Simulation summary

According to HSE06 on r2SCAN geometries, an O atom (bonded to 2 In and 1 Zn at 1.84 to 2.07 Å) in a-InZnO (In:Zn = 5:1) (defect-free, quenched sample 4) (remark: such values missed their lab check; a learned potential made the glass) has a ¹⁷O QCC (C_Q) of 4.32 MHz. At the r2SCAN meta-GGA level, an O atom (bonded to 3 In and 1 Ga at 1.89 to 2.33 Å) in a-InGaO (In:Ga = 1:5) (defect-free, quenched sample 5) (remark: such values missed their lab check; a learned potential made the glass) shows a ¹⁷O QCC (C_Q) of -3.62 MHz and a quadrupolar asymmetry of 0.45. At the HSE06 on r2SCAN geometries level, an O atom (bonded to 4 In at 2.10 to 2.17 Å) in amorphous oxide with a metal composition of In:Ga:Zn = 4:1:1 (defect-free, quenched sample 5) (remark: such values missed their lab check; a learned potential made the glass) shows a ¹⁷O QCC (C_Q) of 1.54 MHz. According to LAK on r2SCAN geometries, an O atom (bonded to 2 In and 2 Zn; 2.80 Å from the defect) at an O vacancy (charge +2; the missing O was bonded to 2 In and 2 Zn; nearest metals In at 2.1 Å, Zn at 2.4 Å, In at 2.5 Å, Zn at 2.7 Å and Zn at 2.9 Å) in amorphous oxide with a metal composition of In:Ga:Zn = 5:1:3 (remark: such values missed their lab check; a learned potential made the glass; includes a lasting rearrangement of the glass) has a ¹⁷O QCC (C_Q) of 2.19 MHz. At the r2SCAN meta-GGA level, an O atom (bonded to 1 In, 1 Ga and 2 Zn; 3.18 Å from the defect) at an O vacancy holding one H (charge -1; as H on metal; the missing O was bonded to 1 In, 1 Ga and 2 Zn; nearest metals Ga at 1.7 Å, Zn at 1.9 Å, Zn at 1.9 Å, In at 2.6 Å and Ga at 3.2 Å) in amorphous oxide with a metal composition of In:Ga:Zn = 4:2:3 (remark: such values missed their lab check; a learned potential made the glass; metals trap two of the electrons, and in HSE06 such forms are almost never as stable as charge +1) shows a ¹⁷O QCC (C_Q) of 3.36 MHz and a quadrupolar asymmetry of 0.57. According to HSE06 on r2SCAN geometries, an O atom (neighbours Zn at 1.89 Å (which has 4 O), Zn at 1.92 Å (4 O), Zn at 1.94 Å (3 O), Zn at 2.14 Å (4 O); 3.03 Å from the defect) at interstitial H (charge -1; as H on metal; nearest metals Zn at 1.6 Å, Zn at 2.0 Å, Zn at 2.7 Å, Zn at 2.9 Å and Zn at 3.0 Å) in amorphous Ga-Zn oxide (Ga:Zn = 1:2) (remark: such values missed their lab check; a learned potential made the glass; usually not the lowest form at this charge; includes a lasting rearrangement of the glass; the sign means little, as η is near 1) has a ¹⁷O QCC (C_Q) of -3.53 MHz and a quadrupolar asymmetry of 0.96. At the LAK on r2SCAN geometries level, an O atom (bonded to 1 Ga and 3 Zn; 3.21 Å from the defect) at an O vacancy (charge +2; the missing O was bonded to 1 In, 1 Ga and 2 Zn; nearest metals Ga at 1.9 Å, Zn at 2.3 Å, Zn at 2.3 Å, In at 2.8 Å and Zn at 3.4 Å) in amorphous oxide with a metal composition of In:Ga:Zn = 1:3:2 (remark: such values missed their lab check; a learned potential made the glass) shows a ¹⁷O QCC (C_Q) of 3.17 MHz. According to r2SCAN meta-GGA, an O atom (bonded to 3 Ga; 2.92 Å from the defect) at an O vacancy (charge +2; the missing O was bonded to 2 Ga and 2 Zn; nearest metals Ga at 2.2 Å, Ga at 2.4 Å, Zn at 2.5 Å, Zn at 2.8 Å and Ga at 3.4 Å) in a-GaZnO (Ga:Zn = 5:1) (remark: such values missed their lab check; a learned potential made the glass) has a ¹⁷O QCC (C_Q) of 5.08 MHz and a quadrupolar asymmetry of 0.30. According to HSE06 on r2SCAN geometries, an O atom (bonded to 3 In and 1 Ga; 3.27 Å from the defect) at an O vacancy with one H 2.3 Å away (charge -1; as H on metal; the missing O was bonded to 2 In and 1 Ga; the metals nearest to the vacant site are Ga at 1.4 Å, In at 1.8 Å, In at 2.2 Å, Ga at 3.3 Å and Zn at 3.5 Å) in InGaZnO4 quenched into the amorphous state at 3 K ps⁻¹ (remark: such values missed their lab check; a learned potential made the glass; metals trap two of the electrons, and in HSE06 such forms are almost never as stable as charge +1) has a ¹⁷O QCC (C_Q) of 3.90 MHz. According to HSE06 on r2SCAN geometries, an O atom (bonded to 1 Ga and 3 Zn; 2.87 Å from the defect) at an O vacancy (charge 0; the missing O was bonded to 2 Ga and 2 Zn; nearest metals Ga at 1.5 Å, Ga at 1.6 Å, Zn at 2.5 Å, Zn at 2.8 Å and Zn at 3.3 Å) in amorphous oxide with a metal composition of In:Ga:Zn = 1:1:4 (remark: such values missed their lab check; a learned potential made the glass; includes a lasting rearrangement of the glass) has a ¹⁷O QCC (C_Q) of 1.21 MHz. According to LAK on r2SCAN geometries, an O atom (bonded to 1 In, 1 Ga and 1 Zn; 3.51 Å from the defect) at an O vacancy holding one H (charge +1; as H on metal; the missing O was bonded to 1 In and 2 Ga; nearest metals Ga at 1.6 Å, In at 2.5 Å, Ga at 2.8 Å, Ga at 2.8 Å and In at 3.2 Å) in amorphous oxide with a metal composition of In:Ga:Zn = 2:3:1 (remark: such values missed their lab check; a learned potential made the glass; includes a lasting rearrangement of the glass) has a ¹⁷O QCC (C_Q) of -3.79 MHz. At the r2SCAN meta-GGA level, an O atom (bonded to 3 In and 1 Zn at 2.06 to 2.18 Å) in amorphous oxide with a metal composition of In:Ga:Zn = 2:1:2 (defect-free, quenched sample 5) (remark: such values missed their lab check; a learned potential made the glass) shows a ¹⁷O QCC (C_Q) of -2.05 MHz and a quadrupolar asymmetry of 0.83. At the r2SCAN meta-GGA level, an O atom (bonded to 1 In and 3 Zn at 1.92 to 2.30 Å) in amorphous oxide with a metal composition of In:Ga:Zn = 10:1:1 (defect-free, quenched sample 5) (remark: such values missed their lab check; a learned potential made the glass) shows a ¹⁷O QCC (C_Q) of -2.08 MHz and a quadrupolar asymmetry of 0.52. At the HSE06 on r2SCAN geometries level, an O atom (bonded to 1 In, 2 Ga and 1 Zn; to 2 Ga and 1 Zn without the defect; 3.96 Å from the defect) at an O vacancy holding two H (charge +2; as one H on metal and a hydroxyl; the missing O was bonded to 3 In and 1 Zn; nearest metals In at 2.0 Å, Zn at 2.3 Å, In at 2.4 Å, In at 2.8 Å and Zn at 2.8 Å) in amorphous In-Ga-Zn oxide (In:Ga:Zn = 2:1:3) (remark: such values missed their lab check; a learned potential made the glass) shows a ¹⁷O QCC (C_Q) of 3.04 MHz. At the HSE06 on r2SCAN geometries level, an O atom (bonded to 1 In, 1 Ga and 1 Zn; 2.78 Å from the defect) at interstitial H (charge -1; as H on metal; nearest metals Ga at 1.6 Å, Zn at 2.6 Å, Ga at 2.8 Å, Zn at 2.9 Å and In at 3.0 Å) in amorphous oxide with a metal composition of In:Ga:Zn = 1:2:1 (remark: such values missed their lab check; a learned potential made the glass; usually not the lowest form at this charge; includes a lasting rearrangement of the glass) shows a ¹⁷O QCC (C_Q) of 5.48 MHz. According to r2SCAN meta-GGA, an O atom (bonded to 1 In and 2 Ga; 3.40 Å from the defect) at an O vacancy holding one H (charge -1; as H on metal; the missing O was bonded to 1 In and 2 Ga; nearest metals Ga at 1.6 Å, In at 1.7 Å, Ga at 2.1 Å, Ga at 3.2 Å and Ga at 3.8 Å) in a-InGaO (In:Ga = 1:2) (remark: such values missed their lab check; a learned potential made the glass; metals trap two of the electrons, and in HSE06 such forms are almost never as stable as charge +1) has a ¹⁷O QCC (C_Q) of 4.67 MHz and a quadrupolar asymmetry of 0.12.